Simulation summary

DD-PBE0 on HSE06 geometries gives the complex formed by N at the O position and Cl at the O position in monoclinic zirconium oxide (charge -1, spin 1/2, on the O site with 4 Zr at a mean 2.21 Å and the O site with 3 Zr at a mean 2.09 Å, about C1 symmetry, nucleus: Zr with 7 O at 2.06 to 2.30 Å, 5.56 Å from the atom with the most spin) a net spin on the atom (in its Voronoi cell) of 0.005 electrons.
PBEsol on HSE06 geometries predicts that the complex formed by the O self-interstitial and La at the Al position in α-aluminium oxide (charge +2, spin 1, about C1 symmetry, nucleus: Al with 5 O at 1.78 to 2.02 Å, 2.26 Å from the atom with the most spin) (remark: the isotropic part lacks core polarization) has an isotropic ²⁷Al hyperfine coupling a of -6.29 MHz and an axial ²⁷Al hyperfine coupling b (A∥ = a + 2b) of 0.33 MHz.
LAK on r2SCAN geometries predicts that an O atom (bonded to 1 In and 3 Zn at 1.94 to 2.20 Å) in non-crystalline In-Zn oxide of metal composition In:Zn = 1:2 (quenched, defect-free, sample ID 6) (remark: such values missed their lab check; a learned potential made the glass) has a quadrupole coupling C_Q of ¹⁷O of 1.55 MHz.
optB86b-vdW on r2SCAN geometries gives Sb at the C position in TaC (tantalum monocarbide) [Fm-3m, no. 225] (chemical-potential range limited by precipitation of the pure elements or by vacancies forming spontaneously, without other compounds as competing phases) (remark: not checked against measurements; may not be converged with the cell's size) a solution energy (Ta-rich, Sb from bulk Sb) of 7.62 eV and a solution energy (C-rich, Sb from bulk Sb) of 8.22 eV.
r2SCAN+rVV10 gives the band of the antisymmetric Si-N stretch of NH bonded to two Si (one mode per cell) at the reacting site before the step N-H* + Si(nPr)Cl3 → N-Si(nPr)Cl2* + HCl on β-Si3N4(0001) surface terminated with 6.0 NH2 and 6.0 NH per nm² (1.5 nm² supercell) a mean length of the stretching bonds of 1.709 Å and a Cartesian force constant between the bond's two atoms (along the bond) of 20.4 eV/Å².
a mean-field microkinetic model on optB88-vdW//rev-vdW-DF2 (worse than guessing on published processes) predicts that thermal ALD of TiSi2 on Si/Ti-terminated C54-TiSi2(131) (axes a < b < c) from Ti(N(CH3)2)4, then SiH4, then H2 (doses: 10 Pa for 2 s then 100 Pa for 10 s then 100 Pa for 10 s, with 5 s purges) (remark: this model missed its lab check; the model has no sink for the precursor's carbon, so any that stays limits growth; saturation is unsure, as dense layers rebuild the surface; no growth of TiSi2, with solid SiC favoured; that may be false, as this functional puts deposition too far uphill) has a net Si growth per cycle (100 °C) of 0.00 atoms/nm² and a net Ti growth per cycle (100 °C) of 0.00 atoms/nm².
rev-vdW-DF2 predicts that the band of the bend of SiH bonded to two Ge and Si (2 modes per cell) at the reacting site after the step AsH3(g) → AsH2* + H* (at the two atoms of one dimer (bare Si and bare Si)) on clean Si0.25Ge0.75(001)-2×1 (2.5 nm² supercell) (remark: not checked against measurements; the product may have lower forms) has an infrared intensity (per cell, field normal to the surface) of 0.5 km/mol.
r2SCAN+rVV10 predicts that the reaction Si-N + HBr → Si-Br + H-N of one molecule with one Si-N bond in Si4O5N2 glass (one reaction site chosen for its low-lying saddle point, scissile bond 1.75 Å, target Si with a first shell of 2 O and 2 N, leaving N shared by 3 Si at 115° and 129° to the scissile bond) (remark: a learned potential made the glass) has a zero-point correction to the energy of the molecule beside the bond before it reacts (relative to the free gas and the empty glass) of 0.04 eV.